A neutral hydrogen-site vacancy (V(H)) (site 4 of 4) in triclinic AgCN4H4 (P-1) (40-atom supercell, referenced to the pure elements) was studied in rVV10, where its formation energy equals 1.90 eV.
Within DFT (LDA), V4O9N (P1) (close pair) is found to have a total magnetic moment per cell of 2 Bohr magnetons and a highest spin moment of any atom of 1.683 Bohr magnetons.